Calculated properties

wurtzite GaN in P63mc, B on Ga's site next to a vacancy of Ga, charge -1, spin 1, about C1 symmetry, nucleus: Ga with 4 N at 1.92 to 1.96 Å, 5.26 Å from the atom with the most spin by HSE (remark: the isotropic part lacks core polarization) => isotropic ⁶⁹Ga hyperfine coupling a -49.5 MHz, axial ⁶⁹Ga hyperfine coupling b (A∥ = a + 2b) 0.46 MHz